r2SCAN+rVV10 gives the (311) face of TaW [#227] (d_slab = 7.7 Å) a work function of 4.14 eV. HSE06 gives a slab cut parallel to the (101) plane of Mg5PdAg4 (slab thickness ca. 13 Å, Miller indices {510} referred to the underlying cubic lattice) a work function of 3.70 eV. OFR2 gives the (100) face of lanthanum titanium trioxide [#12] (d_slab = 13.1 Å) a work function of 1.65 eV. HISS gives the (11-20) surface of Ru4RhNi [P3m1] (4.0 Å film) a work function of 4.24 eV. r²SCAN predicts that the (11-20) face of TaSi2C3 [#156] (d_slab = 8.5 Å) has a work function of 4.32 eV. optB86b-vdW predicts that a (100) film of WCo2Ni (about 9 Å thick ({110} on the underlying tetragonal axes)) has a work function of 5.00 eV. r2SCAN+SOC gives the (11-20) face of W2TiSiC4 [#156] (d_slab = 6.4 Å) (remark: doubtful: the cells may differ in a second way, such as a distortion that only some of them made, so their differences needn't come from the stated change) a work function of 4.50 eV. SG4 predicts that the (010) face of W4Mo4Cr [#69] (d_slab = 9.3 Å) has a work function of 4.24 eV. HSE06 predicts that the (110) face of Ru3B [#63] (d_slab = 10.6 Å) has a work function of 4.41 eV. SOGGA gives the (11-20) face of Hf2CSb [#166] (d_slab = 10.1 Å) a work function of 4.05 eV. r²SCAN predicts that a slab cut parallel to the (110) plane of CoGaGe (with a thickness of about 10 Å, orientation given in the ordered crystal's own axes) has a work function of 4.73 eV. BEEF-vdW predicts that the (10-10) face of Ir7Rh2 [#162] (d_slab = 8.1 Å) has a work function of 5.08 eV. PBEsol predicts that a two-dimensional structure of TaMoSe4 [#51] (4-layer slab) has a work function of 5.54 eV. r2SCAN+SOC gives the (10-10) face of Nb2IrAl3 [#194] (d_slab = 4.5 Å) a work function of 3.79 eV. HSE06 gives the (010) face of Ta2Co3Cu3 [#8] (d_slab = 5.4 Å) a work function of 4.37 eV. PBEsol predicts that a slab cut parallel to the (11-20) plane of Ni2Ga2Al (slab thickness of about 8 Å, indexed in the ordered cell, Al atoms nearest the surface replaced with Sn) has a work function of 4.68 eV.